Relaxed structures from a DFT study of the etch step (*N)2(*NH)Si(OH) + H2O(g) → (*N)2Si(OH)2···*NH2 (H2O adding across the Si-N back bond (to *NH), with a neighbouring group of the surface as the proton's relay) on amorphous Si3N4 with 4.3 NH2 and 4.3 NH per nm²

They can include metastable forms, forms that only their symmetry keeps from distorting, and reference structures, such as a clean host or a free molecule. Many lattices were held, and may come from another functional. Learned potentials proposed many of the starting structures, and made any amorphous part.

A slab (29 H, 45 N, 2 O and 31 Si atoms), relaxed in r2SCAN+rVV10 with the first 39 atoms held:
107
Lattice="10.7284 0 0 0.5929 10.8538 0 0 0 25" pbc="T T F"
H 2.188 4.547 6
H 5.754 2.33 6.18
H 10.494 4.261 6.169
H 3.997 7.335 6.398
H 6.981 8.052 6.418
H 3.483 2.948 6.589
H 6.258 10.457 6.727
H 5.228 4.859 6.786
Si 1.007 4.577 6.898
H 1.956 8.568 7.009
H 10.335 1.802 7.179
N 3.734 6.919 7.282
Si 5.192 1.868 7.478
N 3.711 2.662 7.536
N 8.811 6.255 7.483
H 2.967 10.382 7.474
N 5.474 0.144 7.553
H 8.732 0.884 7.606
H 11.187 8.916 7.608
N 0.959 6.191 7.706
Si 7.428 7.49 7.714
N 8.138 0.096 7.828
Si 4.791 5.75 7.882
Si 2.231 7.385 7.867
N 10.335 8.554 8.019
N 1.193 3.546 8.275
Si 10.277 6.88 8.401
N 3.258 10.443 8.433
Si 10.619 2.415 8.501
N 6.178 6.616 8.522
Si 6.697 0.455 8.707
N 6.376 2.136 8.839
Si 2.889 3.427 8.774
Si 9.291 9.658 8.783
Si 8.696 4.95 8.914
N 7.897 8.588 8.904
N 9.094 3.269 8.985
N 3.942 4.813 9.137
N 2.371 7.853 9.543
Si 2.234 0.789 9.615
N 0.516 1.131 9.562
Si 3.467 9.256 9.632
Si 7.531 3.027 9.798
N 9.805 5.945 9.781
N 7.259 4.728 9.871
N 3.061 2.244 10.001
Si 6.63 8.89 10.047
N 4.961 8.637 10.05
Si 6.423 6.187 10.215
N 9.612 10.568 10.324
N 7.053 10.526 10.358
Si 3.943 5.061 10.846
N 3.326 10.532 10.817
Si 10.513 0.276 10.916
Si 1.943 7.059 11.094
N 7.069 7.56 11.067
N 2.318 5.351 11.282
N 5.017 6.27 11.252
N 8.043 2.515 11.371
Si 10.04 5.736 11.447
Si 8.362 10.397 11.476
Si 3.629 2.419 11.638
N 4.638 3.737 11.606
Si 4.654 7.91 11.645
N 0.894 9.668 11.625
N 11.073 7.074 11.713
N 10.604 4.143 11.85
H 7.289 2.742 12.039
N 2.979 7.976 12.171
N 4.532 1.157 12.342
N 10.503 1.352 12.293
Si 9.536 2.826 12.282
Si 4.208 10.61 12.294
Si 1.515 4.286 12.437
Si 10.543 8.569 12.394
N 8.863 8.924 12.376
H 5.172 3.867 12.472
N 8.715 6.017 12.498
N 2.209 2.687 12.603
Si 7.878 7.494 12.552
N 5.221 9.238 12.626
Si 2.028 9.31 12.882
N 7.326 0.433 13.036
H 8.077 1.091 13.316
Si 1.258 1.399 13.264
H 8.684 5.38 13.29
N 2.828 10.753 13.379
Si 5.765 1.377 13.507
H 5.367 9.065 13.614
H 7.988 10.532 13.723
O 6.167 2.857 13.76
N 8.879 3.056 13.841
N 0.724 8.758 13.881
H 7.869 3.133 14.024
N 1.68 5.042 13.967
H 1.609 6.049 14
N 7.029 7.49 14.039
H 6.776 6.617 14.478
H 9.488 3.079 14.645
H 0.777 8.076 14.624
H 7.088 8.243 14.706
O 5.444 0.371 14.788
N 0.766 1.909 14.841
H 1.239 4.613 14.769
H 4.662 0.601 15.299
H 0.117 1.282 15.303
H 1.541 2.084 15.471

A slab (29 H, 45 N, 2 O and 31 Si atoms), relaxed in r2SCAN+rVV10 with the first 39 atoms held:
107
Lattice="10.7284 0 0 0.5929 10.8538 0 0 0 25" pbc="T T F"
H 2.188 4.547 6
H 5.754 2.33 6.18
H 10.494 4.261 6.169
H 3.997 7.335 6.398
H 6.981 8.052 6.418
H 3.483 2.948 6.589
H 6.258 10.457 6.727
H 5.228 4.859 6.786
Si 1.007 4.577 6.898
H 1.956 8.568 7.009
H 10.335 1.802 7.179
N 3.734 6.919 7.282
Si 5.192 1.868 7.478
N 3.711 2.662 7.536
N 8.811 6.255 7.483
H 2.967 10.382 7.474
N 5.474 0.144 7.553
H 8.732 0.884 7.606
H 11.187 8.916 7.608
N 0.959 6.191 7.706
Si 7.428 7.49 7.714
N 8.138 0.096 7.828
Si 4.791 5.75 7.882
Si 2.231 7.385 7.867
N 10.335 8.554 8.019
N 1.193 3.546 8.275
Si 10.277 6.88 8.401
N 3.258 10.443 8.433
Si 10.619 2.415 8.501
N 6.178 6.616 8.522
Si 6.697 0.455 8.707
N 6.376 2.136 8.839
Si 2.889 3.427 8.774
Si 9.291 9.658 8.783
Si 8.696 4.95 8.914
N 7.897 8.588 8.904
N 9.094 3.269 8.985
N 3.942 4.813 9.137
N 2.371 7.853 9.543
Si 2.235 0.788 9.617
N 0.516 1.131 9.563
Si 3.468 9.256 9.63
Si 7.531 3.026 9.799
N 9.806 5.945 9.78
N 7.26 4.728 9.874
N 3.062 2.243 10
N 4.96 8.629 10.036
Si 6.627 8.892 10.046
Si 6.422 6.186 10.214
N 9.612 10.564 10.326
N 7.053 10.527 10.358
Si 3.943 5.061 10.846
N 3.332 10.53 10.817
Si 10.513 0.277 10.917
Si 1.946 7.06 11.092
N 7.065 7.562 11.07
N 2.319 5.352 11.281
N 5.018 6.27 11.255
N 8.045 2.512 11.371
Si 10.048 5.735 11.444
Si 8.362 10.397 11.479
Si 3.628 2.419 11.636
N 4.637 3.736 11.603
Si 4.654 7.914 11.638
N 0.897 9.67 11.626
N 11.078 7.075 11.709
N 10.607 4.142 11.846
H 7.291 2.738 12.042
N 2.981 7.977 12.168
N 4.531 1.162 12.345
N 10.502 1.352 12.295
Si 9.538 2.827 12.281
Si 4.212 10.61 12.298
Si 1.518 4.286 12.435
Si 10.549 8.568 12.394
N 8.87 8.922 12.383
H 5.179 3.86 12.466
N 8.73 6.024 12.5
Si 7.884 7.495 12.546
N 2.209 2.688 12.602
N 5.22 9.242 12.609
Si 2.033 9.312 12.881
N 7.321 0.43 13.041
H 8.079 1.076 13.327
Si 1.258 1.4 13.264
H 8.663 5.369 13.275
N 2.83 10.756 13.38
Si 5.764 1.388 13.506
H 5.507 9.067 13.566
O 6.179 2.869 13.739
H 7.964 10.524 13.724
N 8.884 3.068 13.839
N 0.731 8.753 13.881
H 7.873 3.138 14.021
N 1.685 5.042 13.965
H 1.613 6.049 13.998
N 7 7.534 14.026
H 6.594 6.665 14.351
H 9.493 3.1 14.642
H 0.792 8.066 14.619
O 5.442 0.399 14.796
N 0.767 1.911 14.841
H 1.252 4.61 14.769
H 7.402 8.038 14.804
H 4.599 0.553 15.234
H 0.109 1.29 15.299
H 1.541 2.077 15.474
